## orthorhombic Hf0.5Zr0.5O2 between TiN(111) electrodes, Zr atom (bonded to 4 O at 2.08 to 2.23 Å, 1 H at 2.17 Å and 1 Ti at 3.06 Å; bonded to the added H; 2.8 Å into the orthorhombic Hf0.5Zr0.5O2 from the electrode's outer plane that the polarization points towards) at interstitial H (1.8 Å into the orthorhombic Hf0.5Zr0.5O2 from the electrode's outer plane that the polarization points towards) in a stack
r²SCAN ΔSCF results
remark: atoms' shifts narrowly missed their lab check; one small model of the interface; the stack's own moments are left out; without the defect, a final state screened by an electron from the metal, up to 1 eV under the poorly screened one; a final state screened by an electron from the metal, up to 1 eV under the poorly screened one
ΔE_B(Zr 3d) relative to the same atom in the defect-free system: 0.08 eV

## m-zirconia, Li on the Zr site, charge -1, atom: Zr with 6 O at 2.05 to 2.23 Å, 3.7 Å from the defect
r²SCAN ΔSCF results
remark: such values missed their lab check, which had only other elements
ΔBE(Zr 3d) vs. defect-free bulk: -0.13 eV
Zr 3d BE shift due to initial-state effects, relative to the perfect lattice: -0.13 eV
ΔE_B(Zr 3d) due to final-state effects (vs. the pristine host): 0.00 eV

## amorphous ZrO2/amorphous Al2O3 heterostructure, Zr atom (bonded to 5 O at 2.00 to 2.13 Å; 2.4 Å from the defect's centre; 0.4 Å into the amorphous ZrO2 from the interface) at an O vacancy (charge 0; 2.0 Å into the amorphous Al2O3 from the interface) in a stack
HSE06 ΔSCF results
remark: atoms' shifts narrowly missed their lab check; one small model of the interface
ΔE_B(Zr 3d) relative to the same atom in the defect-free system: -0.44 eV

## HZO (Pc), La on the Zr site complexed with Sc on the Hf site, polar orthorhombic phase, Hf and Zr in alternate (001) planes, charge 0, atom: Zr with 8 O at 2.00 to 2.47 Å, 3.7 Å from the defect
PBEsol ΔSCF on r²SCAN geometries results
remark: such values missed their lab check, which had only other elements
ΔBE(Zr 3d) vs. defect-free bulk: 0.12 eV

## m-hafnium oxide, Ca on the Hf site complexed with Zr on the Hf site, charge -2, atom: Zr with 7 O at 1.96 to 2.30 Å, part of the defect
PBEsol ΔSCF on r²SCAN geometries results
remark: such values missed their lab check, which had only other elements
Zr 3d BE shift referenced to the zirconium-on-hafnium defect with charge 0: -0.58 eV

## metal-insulator-metal stack of monoclinic (010) ZrO2 with (001) TiN electrodes and an additional oxygen dose of 5.5 × 10¹⁴ atoms/cm², Zr atom (bonded to 8 O at 2.10 to 2.53 Å; bonded to the added O; 2.9 Å into the monoclinic ZrO2(010) from the electrode's outer plane) at interstitial O (2.5 Å into the monoclinic ZrO2(010) from the electrode's outer plane) in a stack
PBEsol ΔSCF on r²SCAN geometries results
remark: atoms' shifts narrowly missed their lab check; one small model of the interface; includes a wider rearrangement of the stack; atoms move off their sites; a final state screened by an electron from the metal, up to 1 eV under the poorly screened one; the shift's zero is unsure by a few tenths of an eV
zirconium 3d core-electron binding energy relative to its average between 3 and 5.5 Å from the metal in defect-free monoclinic ZrO2(010): 0.19 eV
Zr 3d core-level shift in the initial-state approximation, referenced to the average over sites 3–5.5 Å from the metal in defect-free m-ZrO2(010): 0.38 eV
final-state term of ΔE_B(Zr 3d) relative to the mean E_B at 3–5.5 Å from the metal in defect-free monoclinic ZrO2(010): -0.19 eV

## orthorhombic Hf0.5Zr0.5O2(100) film on an amorphous SiO2 substrate, Zr atom (bonded to 7 O at 1.99 to 2.70 Å; 6.2 Å from the defect's centre; 1.3 Å into the orthorhombic Hf0.5Zr0.5O2 from the interface) at interstitial H (charge +1; 2.1 Å into the amorphous SiO2 from the interface) in a stack
HSE06 ΔSCF results
remark: atoms' shifts narrowly missed their lab check; one small model of the interface; the alloy is an ordered stand-in
ΔE_B(Zr 3d) relative to the same atom in the defect-free system: 0.27 eV

## sapphire (alumina), Zn on the Al site complexed with Zr on the Al site, charge 0, atom: Zr with 6 O at 2.03 to 2.07 Å, part of the defect
r²SCAN ΔSCF results
remark: such values missed their lab check, which had only other elements
Zr 3d BE shift referenced to the zirconium-on-aluminum defect with charge +1: -0.74 eV
Zr 3d initial-state CLS vs. Zr_Al (q = +1): -0.76 eV
final-state relaxation contribution to the Zr 3d BE shift (reference: Zr on the Al sublattice at charge +1): 0.02 eV

## c-indium oxide, Zr on the In site complexed with an O self-interstitial, charge -1, on the In site with 6 O at 2.13 to 2.23 Å, atom: Zr with 7 O at 2.02 to 2.37 Å, part of the defect
HSE06 ΔSCF on r²SCAN geometries results
remark: such values missed their lab check, which had only other elements
Zr 3d BE shift referenced to the zirconium-on-indium defect with charge +1: -1.14 eV